Computed values

thermal ALD of NiSi2 on Si-terminated NiSi2(111) from Ni(dmap)2, then SiH2I2, doses: 10 Pa for 2 s then 100 Pa for 10 s, with 5 s purges, dmap: 1-dimethylamino-2-propoxide by a mean-field microkinetic model on rev-vdW-DF2 (worse than guessing on published processes) (remark: this model missed its lab check; growth from the precursor alone may be false; the model has no sink for the precursor's carbon, so any that stays limits growth; saturation is unsure, as dense layers rebuild the surface; no growth of NiSi2, with solid SiO2 favoured; that may be false, as this functional puts deposition too far uphill; not yet steady) -> net areal density of Ni atoms added per cycle at 100 °C 0.00 atoms/nm², net areal density of Si atoms added per cycle at 100 °C 0.0078 atoms/nm², net areal density of Ni atoms added per cycle at 200 °C 0.0083 atoms/nm², net areal density of Si atoms added per cycle at 200 °C 0.017 atoms/nm²
gaseous C2H4, name: ethylene by ωB97X-D3(BJ) -> C-H bond distance 1.085 Å, separation between the carbon atoms 1.324 Å
the 180° domain wall on (110) in tetragonal KNbO3, at -3% biaxial strain across the polar axis by PBEsol (remark: not checked against measurements) -> wall energy 50.7 mJ/m², change in polarization across the domain wall 129.2 μC/cm2
4-atom aluminum cluster on the (111) surface of silicon, each top Si atom capped by one H, lowest-energy non-flat-lying structure by r²SCAN+rVV10 (remark: the heaped form may be barely stable, or a saddle) -> shortest Al-Al distance in the cluster 2.54 Å, d$_{min}$(H_surf) 1.72 Å, Hirshfeld net spin population N↑ − N↓ of the cluster 0.0 μ_B, E$_{adh}$, frozen free-cluster reference (positive = bound) 0.72 eV